First-principles data

Crystal	Symmetry	Theory	Bulk modulus [GPa]
scandium iron silicide (Sc3FeSi3)	C2/m	DFT (r2SCAN)	109